Simulation summary

amorphous indium-gallium oxide (2:1 In:Ga), O atom (bonded to 4 In; 2.37 Å from the defect) at interstitial H (charge +1; as a hydroxyl; nearest metals In at 2.5 Å, Ga at 2.6 Å, In at 2.6 Å, Ga at 2.8 Å and In at 2.8 Å) by r2SCAN meta-GGA (remark: not checked against measurements; a learned potential made the glass; without the cell's charged background, about 0.2 eV higher per unit of positive charge; with the core hole its sign may differ) => initial-state O 1s binding-energy shift (relative to its element's mean in the defect-free film) 0.12 eV, initial-state O 1s binding-energy shift (relative to the same atom without the defect) 0.07 eV
GaN:Zn,Ti (16.7 and 16.7 cat%, respectively), layered hexagonal structure with the layers fixed flat, 0% biaxial strain relative to the wurtzite phase's (0001) plane, one Ga32Zn8Ti8N48 SQS cell by r2SCAN+rVV10 (remark: the same calculation in HSE06 missed its lab check) => calculated band gap (counting any defect levels) 1.41 eV
alpha-quartz SiO2 (P3221), Sn on Si's site next to interstitial Cu, charge +2, spin 1/2, about C1 symmetry, nucleus: Cu with 4 O at 1.87 to 2.22 Å, part of the defect and with the most spin by HSE06 hybrid DFT (remark: transition-metal guests' couplings missed their lab check; the orbital term is left out, and may be large) => axial ⁶³Cu hyperfine coupling b (A∥ = a + 2b) 280 MHz
B on Si's site with added H near the HfO2/SiO2/Si0.75Ge0.25(001) interface, with Si0.75Ge0.25 strained to Si, 0.0 Å beneath interface 1 in Si0.75Ge0.25, upper (001) Si0.75Ge0.25–SiO2 interface by HSE06 hybrid DFT (remark: one site in one model; not checked against measurements) => binding energy (positive if bound) relative to a free H atom (charge 0 before and after) 3.16 eV, binding energy (positive if bound) relative to a free H atom (Fermi level at the VBM of Si0.75Ge0.25) 3.16 eV, binding energy (positive if bound) relative to a free H atom (Fermi level at mid-gap of Si0.75Ge0.25) 3.04 eV, binding energy (positive if bound) relative to a free H atom (Fermi level at the CBM of Si0.75Ge0.25) 2.58 eV
alpha-Al2O3 (R-3c), Tc on Al's site, charge +1, spin 3/2, about C3 symmetry, nucleus: O with 3 Al at 1.86 to 2.01 Å and 1 Tc at 1.96 Å, 1.96 Å from the atom with the most spin, mean of 3 alike by DD-PBE0 on HSE06 geometries => isotropic ¹⁷O hyperfine coupling a -1.92 MHz, axial ¹⁷O hyperfine coupling b (A∥ = a + 2b) 3.17 MHz, net spin on the atom (in its Voronoi cell) 0.108 electrons
surface reaction Al(hfac)(CH3)2(a) → Al(CH3)2(a) + hfac(a) on Cu(111), hfac: hexafluoroacetylacetonate by RPBE//rev-vdW-DF2 (remark: only an estimate, as no saddle converged; the reactant is unbound in this method, so this means little) => activation barrier from the adsorbed reactant 3.02 eV
vapor-phase conversion of PtCl2(CO)2 and GeH4 into PtHCl(CO)2 and GeH3Cl by exchange of ligands by transition-state theory with Eckart tunneling on ωB97M-V//ωB97X-D3(BJ) (remark: not checked against measurements) => log10 of the rate constant in cm³ molecule⁻¹ s⁻¹ (100 °C, high-pressure limit) -27.5, log10 of the rate constant in cm³ molecule⁻¹ s⁻¹ (200 °C, high-pressure limit) -24.5, log10 of the rate constant in cm³ molecule⁻¹ s⁻¹ (300 °C, high-pressure limit) -22.5, log10 of the rate constant in cm³ molecule⁻¹ s⁻¹ (400 °C, high-pressure limit) -21.1
polar Pca2₁ Hf0.5Zr0.5O2 containing Mg on 6.25% of cation sites together with compensating O-site vacancies on 3.12% of O sites, (001)-oriented film at 0% epitaxial strain, biaxial, one Hf15Zr15Mg2O62 special quasirandom structure, uniform switching in which polar layers become spacers and vice versa by DFT (PBEsol) (remark: the same calculation in r2SCAN+rVV10 missed its lab check; real films switch at far lower fields) => intrinsic coercive field from the path's steepest slope (forward) 9.0 MV/cm, intrinsic coercive field from the path's steepest slope (backward) 3.6 MV/cm
NH2/H-terminated AlN(10-10) (one NH2 on each surface Al, one H on each surface N), band of the antisymmetric N-H stretch of weakly hydrogen-bonded NH2 bonded to Al (2 modes per cell) at the reacting site after the step N-H* + N-Hf(NH2)3* → (N)2Hf(NH2)2* + NH3 (earlier: HfCl4 binds at N-H and loses Cl as HCl, then NH3 replaces the grafted group's Cl with NH2, releasing HCl (three times)), lateral cell size 0.9 nm² by r2SCAN+rVV10 (remark: the product may have lower forms) => harmonic wavenumber (intensity-weighted mean) 3590 cm-1, harmonic wavenumber with D in place of H 2645 cm-1
gas-phase conversion of GeH3NH2 to GeH2(NH2)2 via protonolysis by NH3 with release of H2 by r2SCAN-D4//ωB97X-D3(BJ) => reaction enthalpy at 298 K -6.6 kJ/mol
4H-SiC (P63mc), O on C's site next to Sc on Si's site, 4H polytype, charge 0, spin 1/2, on the hexagonal site of C and the quasi-cubic site of Si, about C1 symmetry, nucleus: Si with 3 C at 1.86 to 1.87 Å, with the most spin by DD-PBE0 on HSE06 geometries (remark: the isotropic part lacks core polarization) => isotropic ²⁹Si hyperfine coupling a -319 MHz, axial ²⁹Si hyperfine coupling b (A∥ = a + 2b) -58.1 MHz
Mo(110)/a-Al2O3/Mo(110) stack with 6.2 extra O atoms per nm², Mo atom (bonded to 1 O at 2.19 Å, 9 Mo at 2.61 to 3.12 Å and 1 Y at 3.46 Å; bonded to the added Y; in the electrode's outer plane) at Y on Al's site (2.4 Å into the amorphous Al2O3 from the electrode's outer plane) in a stack by r2SCAN meta-GGA (remark: one small model of the interface; the stack has a lower, rebuilt form) => Bader charge of Mo (ground state) 0.14 e